SevenNet-0 (machine-learned potential) gives orthorhombic Mo₂NbSi₆ [No. 21] (+2% biaxial strain in (001), no Poisson relaxation) a minimum optical phonon frequency ω_min at the Γ point (imaginary modes negative) of 84.85 1/cm.

MACE-MPA-0 (machine-learned potential) predicts that monoclinic Ag₃As₁₁ [No. 8] ((001) biaxial strain, ε = +2%) has a minimum optical phonon frequency ω_min at the Γ point (imaginary modes negative) of 41.89 1/cm.

MACE-MPA-0 (machine-learned potential) predicts that tetragonal AlLa₂SrN [No. 123] has a minimum optical phonon frequency ω_min at the Γ point (imaginary modes negative) of 43.11 1/cm.

r2SCAN meta-GGA gives Nb4VCrC2N4 [Cm] a minimum optical phonon frequency ω_min at the Γ point (imaginary modes negative) of 175.1 1/cm.

DFT (PBEsol) gives tetragonal Zn₂Hg₅S₇ [No. 119] a minimum optical phonon frequency ω_min at the Γ point (imaginary modes negative) of 20.42 1/cm, an average κ_L at 300 K of 1.472 W/(m K), a 300 K lattice thermal conductivity (LTC) transverse to the c axis of 1.750 W/(m K) and a direction-averaged lattice contribution to the thermal conductivity at 300 K with every element isotopically pure of 1.487 W/(m K).

PET-OMat-S (machine-learned potential) gives tetragonal Al₂CuZr [No. 123] a minimum optical phonon frequency ω_min at the Γ point (imaginary modes negative) of 104.1 1/cm.

HSE06 hybrid DFT gives cubic SnY₆SiC₂ [No. 225] a minimum optical phonon frequency ω_min at the Γ point (imaginary modes negative) of 46.80 1/cm.

PET-OMat-S (machine-learned potential) gives eta-Ti₃N₂ a minimum optical phonon frequency ω_min at the Γ point (imaginary modes negative) of 145.2 1/cm.

HSE06 hybrid DFT gives rhombohedral Al₃InPSb₃ [No. 160] (uniaxially strained by -3% along [11-20]) a minimum optical phonon frequency ω_min at the Γ point (imaginary modes negative) of 41.93 1/cm.

DFT (PBEsol) gives monoclinic Cu₂ScYTe₄ [No. 10] a minimum optical phonon frequency ω_min at the Γ point (imaginary modes negative) of 41.15 1/cm.

DFT (PBEsol) gives Ga5P2As3 [I-4m2] (on the lattice of In5P2As3) a minimum optical phonon frequency ω_min at the Γ point (imaginary modes negative) of 56.09 1/cm.

PET-OMat-S (machine-learned potential) gives rhombohedral TaCaN₂ [No. 166] a minimum optical phonon frequency ω_min at the Γ point (imaginary modes negative) of 154.0 1/cm.

DFT (PBEsol) gives tetragonal V₄TaZr₃Ge₄ [No. 107] a minimum optical phonon frequency ω_min at the Γ point (imaginary modes negative) of 100.3 1/cm.

DFT (PBEsol) predicts that MoSi2-type AlAu₂ (uniaxially strained by +1.6% along [110]) has a minimum optical phonon frequency ω_min at the Γ point (imaginary modes negative) of 86.20 1/cm.

DFT (PBEsol) predicts that tetragonal GaV₄Ge [No. 123] ((001) biaxial strain, ε = -1%) has a minimum optical phonon frequency ω_min at the Γ point (imaginary modes negative) of 138.4 1/cm.

DFT (PBEsol) predicts that tetragonal AuHf [No. 129] has a minimum optical phonon frequency ω_min at the Γ point (imaginary modes negative) of 97.67 1/cm.

DFT (PBEsol) gives orthorhombic Mo₃Nb₂W [No. 65] a minimum optical phonon frequency ω_min at the Γ point (imaginary modes negative) of 65.92 1/cm, a λ_ep of 0.281 and a mean free path of electrons at 300 K of 15.71 nm.

HSE06 hybrid DFT gives cubic Ga₇Hg [No. 225] a minimum optical phonon frequency ω_min at the Γ point (imaginary modes negative) of 12.85 1/cm.

r2SCAN meta-GGA gives ferroelectric NbLiO₃ a minimum optical phonon frequency ω_min at the Γ point (imaginary modes negative) of 156.1 1/cm, an average κ_L at 300 K of 4.475 W/(m K), a 300 K lattice thermal conductivity (LTC) transverse to the c axis of 4.019 W/(m K), a lattice thermal conductivity parallel to c (300 K) of 5.387 W/(m K) and a direction-averaged lattice contribution to the thermal conductivity at 300 K with every element isotopically pure of 4.482 W/(m K). In experiments on NbLiO3 (R3c), the thermal conductivity is 0.042 W/(cm K) (300 K), the thermal conductivity is 4.5 W/(m K) (single crystal, in the basal plane, 300 K) and the thermal conductivity is 4.4 W/(m K) (single crystal, along c, 300 K).

PET-OMat-S (machine-learned potential) gives monoclinic HgCu₂GeSTe₂Se [No. 8] a minimum optical phonon frequency ω_min at the Γ point (imaginary modes negative) of 27.31 1/cm.

r2SCAN meta-GGA predicts that trigonal AlCuSe₂ [No. 156] has a minimum optical phonon frequency ω_min at the Γ point (imaginary modes negative) of 49.47 1/cm.

PET-MAD-S 1.6 (machine-learned potential) predicts that tetragonal CdZnHf₂ [No. 123] (remark: doubtful: it relaxed to a cell whose proportions differ from the given one's by over 8%) has a minimum optical phonon frequency ω_min at the Γ point (imaginary modes negative) of 84.52 1/cm.

MACE-MPA-0 (machine-learned potential) predicts that K2NiF4-type VSr₂O₄ ((100) biaxial strain, ε = +0.8%) has a minimum optical phonon frequency ω_min at the Γ point (imaginary modes negative) of 92.69 1/cm.

r2SCAN meta-GGA predicts that orthorhombic Al₂Ga₂InN₅ [No. 44] has a minimum optical phonon frequency ω_min at the Γ point (imaginary modes negative) of 103.0 1/cm, an average κ_L at 300 K of 79.44 W/(m K) and a direction-averaged lattice contribution to the thermal conductivity at 300 K with every element isotopically pure of 84.25 W/(m K).